| Compound | Symmetry | Theory | Unit-cell parameter a [Å] | measured |
|---|---|---|---|---|
| Ni2MnGa | Fm-3m | HSE06+D3 | 5.781 | a = 5.822 Å (L2_1, high-temperature cubic austenite) |